First-principles data

r2SCAN run on amorphous indium zinc oxide with an atomic In:Zn ratio of 2:1, In atom (bonded to 5 O at 2.08 to 2.33 Å), quenched sample no. 4, free of defects (remark: such values missed their lab check, which had only other elements; a learned potential made the glass; the sign means little, as η is near 1) finished: ¹¹⁵In quadrupole coupling C_Q (eQV_zz/h) = 146 MHz, electric-field-gradient (EFG) asymmetry η = 0.95